AgBi2F8 [C2/m] by HSE06 -> electronic permittivity 3.58, refractive index 1.89, birefringence 0.465, reflectance below the gap 0.095, electronic polarisability 16.3 Å³ per formula unit
Ba₂SnTe₂S₂ [P2₁/m] by HSE06 -> electronic permittivity 5.95, refractive index 2.44, birefringence 0.240, reflectance below the gap 0.175, electronic polarisability 34.6 Å³ per formula unit
corundum-type Mg4Ta2O9 [P-3c1] by r2SCAN -> electronic permittivity 3.59, ionic permittivity 8.33, refractive index 1.89, birefringence 0.019, reflectance below the gap 0.096, electronic polarisability 17.9 Å³ per formula unit
YCuF₆ [R3̄] by HSE06 -> electronic permittivity 2.58, refractive index 1.61, birefringence 0.035, reflectance below the gap 0.054, electronic polarisability 9.07 Å³ per formula unit
Ni₅O₆ [C2/m] by r2SCAN+U and HSE06 -> electronic permittivity 6.57, ionic permittivity 5.44, refractive index 2.56, birefringence 0.347, reflectance below the gap 0.192, electronic polarisability 16.4 Å³ per formula unit
Sr₂MgRhO₆ [I4/m] by HSE06 -> electronic permittivity 6.69, refractive index 2.59, birefringence 0.048, reflectance below the gap 0.196, electronic polarisability 19.0 Å³ per formula unit
Sr₂Ag₃RuO₆ [C2/m] by r2SCAN and HSE06 (remark: has imaginary modes) -> electronic permittivity 5.04, refractive index 2.24, birefringence 0.221, reflectance below the gap 0.147, electronic polarisability 27.2 Å³ per formula unit, highest polar longitudinal frequency 676 cm-1
BaCoRuO₆ [P312] by r2SCAN+U and HSE06 -> electronic permittivity 7.17, ionic permittivity 7.36, refractive index 2.68, birefringence 0.950, reflectance below the gap 0.208, electronic polarisability 20.1 Å³ per formula unit
BiMnO(AsO₄) [P1̄] by r2SCAN+U and HSE06 -> electronic permittivity 3.94, ionic permittivity 9.62, refractive index 1.98, birefringence 0.105, reflectance below the gap 0.109, electronic polarisability 13.2 Å³ per formula unit
Sr₃ZnCoO₆ [C2/c] by HSE06 -> electronic permittivity 4.41, refractive index 2.10, birefringence 0.142, reflectance below the gap 0.126, electronic polarisability 18.0 Å³ per formula unit
MgP₂O₆ [C2/c] by HSE06 -> electronic permittivity 2.50, refractive index 1.58, birefringence 0.043, reflectance below the gap 0.051, electronic polarisability 8.08 Å³ per formula unit; vs observed: MgP2O6 (amorphous): refractive index 1.4974 (at 546.06 nm, melt-quenched glass)
Sr₂YCu₂FeO₇ [Ima2] by HSE06 -> electronic permittivity 4.37, refractive index 2.09, birefringence 0.105, reflectance below the gap 0.125, electronic polarisability 21.3 Å³ per formula unit
AuPS₂ [Pm] by HSE06 -> electronic permittivity 6.54, refractive index 2.56, birefringence 0.392, reflectance below the gap 0.192, electronic polarisability 13.6 Å³ per formula unit
CrTiSnO₆ [P4₂nm] by HSE06 -> electronic permittivity 6.04, refractive index 2.46, birefringence 0.007, reflectance below the gap 0.178, electronic polarisability 14.4 Å³ per formula unit
ThRhSb [F-43m] by HSE06 -> electronic permittivity 16.0, refractive index 4.00, birefringence 0.000, reflectance below the gap 0.360, electronic polarisability 14.8 Å³ per formula unit
AgZnPO₄ [P2₁/c] by HSE06 -> electronic permittivity 2.79, refractive index 1.67, birefringence 0.010, reflectance below the gap 0.063, electronic polarisability 8.75 Å³ per formula unit